First-principles data

optB88-vdW//r2SCAN+rVV10 gives the reaction [C5H7O2]* + HfCp2Me2 → Me* + [C5H7O2]Hf(C5H5)2Me* (HfCp2Me2 = bis(cyclopentadienyl)dimethylhafnium) at a full inhibitor layer of acetylacetone (enol) (bound by Hacac → C5H7O2* + ½ H2; 2.7 per nm²) on bare Cu(111) (1.48 nm² cell) (remark: not checked against measurements) a ΔE_r for forming the adsorbed products from the non-interacting reactants of -1.30 eV.

rev-vdW-DF2//r2SCAN+rVV10 gives the reaction [CHO2]* + Hf(NMe2)4 → NMe2* + [CHO2]Hf(NMe2)3* (Hf(NMe2)4 = tetrakis(dimethylamido)hafnium) at a full inhibitor layer of HCOOH (bound by HCOOH + OH* → CHO2* + H2O; 6.7 per nm²), less one molecule per cell, on a-HfO₂ (6.7 OH/nm²) (1.19 nm² supercell) (remark: not checked against measurements; one patch of a glass that a learned potential made) a ΔE_r for forming the adsorbed products from the non-interacting reactants of -1.50 eV.

RPBE//r2SCAN+rVV10 predicts that the reaction Hf(MeCp)2Me2 → C14H19Hf* + H* (by C-H scission, with the H going to the surface's N; Hf(MeCp)2Me2 = dimethylbis(methylcyclopentadienyl)hafnium) on bare TiN(100) (1.78 nm² cell) (remark: not checked against measurements) has a ΔE_r for forming the adsorbed products from the non-interacting reactants of 1.96 eV.

r2SCAN+rVV10 gives the reaction HfCl4 → HfCl3* + Cl* at a full inhibitor layer of butanethiol (bound by BuSH → C4H9S* + ½ H2; 5.7 per nm²), less one molecule per cell, on (2×2)-O/Ru(0001) with 1/4 ML of O at hcp sites (1.76 nm² supercell) (remark: not checked against measurements; the inhibitors move aside, over an unknown barrier; the reference layer relaxed to a lower form) a ΔE_r for forming the adsorbed products from the non-interacting reactants of -0.87 eV.

optB88-vdW//r2SCAN+rVV10 predicts that the reaction Ru(EtCp)2 → Ru(EtCp)* + EtCp* (Ru(EtCp)2 = bis(ethylcyclopentadienyl)ruthenium) on Mo(110), with half a layer of O in threefold hollows (2×1) (1.12 nm² cell) (remark: not checked against measurements) has an adsorbed-product state energy with respect to the isolated reactants (with annealing of the surface) of -0.80 eV.

HSE06-D3(BJ)//r2SCAN+rVV10 predicts that the reaction O-H* + CCTBA → O-Co2(CO)6(C6H10·H)* (CCTBA = dicobalt hexacarbonyl tert-butylacetylene) on methylated amorphous SiO2 (a model of SiOCH), with 2.8 Si-CH3 and 1.4 OH per nm² (1.45 nm² cell) (remark: not checked against measurements; one patch of a glass that a learned potential made; the slab may have a lower form) has a ΔE_r for forming the adsorbed products from the non-interacting reactants of 0.08 eV.

optB88-vdW//r2SCAN+rVV10 gives the reaction [C2H3O2]* + WF6 → F* + [C2H3O2]WF5* at a full inhibitor layer of acetic acid (bound by AcOH → C2H3O2* + ½ H2; 7.4 per nm²) on clean (110) surface of tungsten (1.48 nm² supercell) (remark: not checked against measurements) a ΔE_r for forming the adsorbed products from the non-interacting reactants of 0.25 eV.

rev-vdW-DF2//r2SCAN+rVV10 predicts that the reaction Hf(OtBu)4 → Hf(OtBu)3* + OtBu* (opening one of the surface's Si-N bonds; Hf(OtBu)4 = tetrakis(tert-butoxo)hafnium) on amorphous Si3N4 with 4.3 F and 4.3 NH per nm² (1.16 nm² cell) (remark: not checked against measurements; its edge-sharing tetrahedra may be unusually reactive; one patch of a glass that a learned potential made; the slab has a lower form) has a ΔE_r for forming the adsorbed products from the non-interacting reactants of -0.73 eV.